r2SCAN run on NbAs [I41md], free-standing 1.81 nm thick (112) film, 16 atomic layers, unlike faces with the top one Nb-terminated, 300 K, current along [1-10], by projection on atomic spheres (remark: magnetic here, unlike the bulk, perhaps spuriously; functionals differ widely on its moments; another spin state competes; the density wasn't fully converged) finished: share of the ballistic conductance (layer 7 from the top, Nb) = 6.6 %, share of the ballistic conductance (layer 8 from the top, As) = 0.7 %, share of the ballistic conductance (layer 9 from the top, Nb) = 6.0 %, share of the ballistic conductance (layer 10 from the top, As) = 0.7 %, share of the ballistic conductance (layer 11 from the top, Nb) = 7.3 %, share of the ballistic conductance (layer 12 from the top, As) = 0.8 %
HISS run on Si on C's site near the interface of nitrided SiO2 on the polar faces of 4H-SiC, 0.4 Å into the 4H-SiC from interface 2, the C face, (000-1), of 4H-SiC against nitrided SiO2, at a site bonded to 1 O + 3 Si (remark: one site in one model; includes a wider rearrangement of the stack; not converged with the cell's size; the same calculation in HSE06 missed its lab check) finished: effective correlation energy U (charge +1) = 0.17 eV
ωB97M-V//r²SCAN+rVV10 run on HfCp(NMe2)3 adsorbed on bare GaN(10-10), coverage 0.55 per nm², reacted: split into HfC9H17N2 (on Ga and N) and C2H6N (on Ga), 4 Hf-C and 1 Hf-N bonds opened (remark: not checked against measurements; other products may be lower) finished: reactive adsorption energy from the gas (negative if exothermic) = -4.09 eV
PBEsol run on diffusion of the interstitial Cl along the Σ7 (21-30) twin boundary in WC-type TaN (remark: not checked against measurements; the defect's lowest form includes an antisite, and might come apart; some host atoms leave their sites in the lowest form) finished: segregation energy from the same defect in bulk TaN (negative if bound) = -8.40 eV
rev-vdW-DF2//r²SCAN+rVV10 run on Si(100)-2×1 with both atoms of every dimer capped by a single H, reaction Si-H* + Mn(EtCp)2 → Si-Mn(EtCp)* + EtCpH (ligand exchange on a hydrogen-ended surface), slab model with a 1.18 nm² lateral cell (remark: not checked against measurements; a higher saddle may lie on the way; a spin crossing wasn't calculated; its electronic state is in doubt; the gas's spin state is unsure; the path was followed in a higher electronic state; the saddle covers only a later part of the step) finished: transition-state energy (relative to the separated reactants) = -0.80 eV
r²SCAN+rVV10 with HSE06 band edges run on BiSbTe3 [P2/m], boron substitutional on tellurium (B_Te), ordered alloy, site 2n, 1 × Sb + 2 × Bi at ⟨d⟩ = 3.04 Å, defect-favouring growth conditions, Δμ(B) = 0 eV and Δμ(Te) = -0.22 eV vs. the elements (remark: an unsure finite-size correction; not checked against measurements) finished: formation energy with Fermi level at valence band top (charge -1) = 3.67 eV, formation energy with Fermi level at valence band top (charge -2) = 4.13 eV, formation energy with Fermi level at valence band top (charge -3) = 4.57 eV, formation energy with Fermi level in mid gap = 3.37 eV
rev-vdW-DF2 run on SiH3SiHSiH3 adsorbed on Si-terminated CoSi2(111) precovered with 3.6 CO per nm², 1.12 nm² cell (remark: this method missed its lab check on clean surfaces; an adsorbed state may be short-lived) finished: formation energy (against SiH4(g) and H2(g)) = -0.82 eV
PBEsol ΔSCF on r²SCAN geometries run on cubic zinc sulphide, scandium substitutional on zinc (Sc_Zn), charge +1, atom: Zn with 4 S at 2.31 to 2.38 Å, 3.9 Å from the defect (remark: such values missed their lab check, which had only other elements) finished: core-level Zn 2p binding-energy shift (relative to the perfect crystal) = 0.41 eV
r²SCAN+rVV10 run on β-Si3N4(10-10) with 4.5 NH2 and 4.5 NH per nm², band of the N-H stretch of NH bonded to two Si (2 modes per cell) at the reacting site after the step N-H* + Hf(NMe2)4 → N-Hf(NMe2)3* + HNMe2, 1.3 nm² cell (remark: the product may have lower forms) finished: mean length of the stretching bonds = 1.012 Å, Cartesian force constant between the bond's two atoms (along the bond) = 41.8 eV/Å²
r²SCAN+rVV10//rev-vdW-DF2 run on reaction Rh(acac)(cod)* → Rh(cyclo[CCH2CH2CHCHCH2CH2CH])(acac)* + H* on Rh(211) precovered with 4.5 Si per nm², 1.78 nm² cell, acac: acetylacetonate, cod: 1,5-cyclooctadiene (remark: the same calculation in rev-vdW-DF2 missed its lab check on clean surfaces' barriers; the slab's lower magnetic state isn't used) finished: activation barrier from the adsorbed reactant = 0.64 eV, energy of the transition state relative to the gas-phase reactant = -3.38 eV
r2SCAN run on TiO2 [P42/mnm], rutile-type structure, in shear on (110) along [001], other stresses relaxed finished: lowest phonon frequency (over a small supercell's wavevectors without the translations, negative if imaginary, at 1.4% shear strain) = 1.37 THz
BEEF-vdW on rev-vdW-DF2 geometries run on bare AlN(10-10), ordered monolayer of the carboxylic acid C3H6O2 (R-COOH → RCOO* + H*, R = ethyl, H* on a surface anion), 4.32 molecules per nm², 2 per cell (remark: not checked against measurements) finished: reaction energy per molecule (from the uncoated surface and the gas, negative if favourable) = -3.95 eV